Compound, System, Functional, Remark, "Segregation energy at the most favorable segregation site, referenced to the lowest-energy bulk W site (negative means segregation is favorable) [eV]"
H at the Σ3 (111)[1-10] symmetric tilt grain boundary in bcc W, 1.44 solute atoms/nm², PBEsol, the same calculation in r2SCAN missed its lab check, -1.21